formula	symmetry	functional	largest spin polarisation along any direction of a current that phonons alone scatter [%]	size of the mean spin polarisation of a current that phonons alone scatter [%]	phonon-limited resistivity at 300 K along the best direction [μΩ cm]
Mg2MnPd5	Pbam	PBEsol	7	1	8.54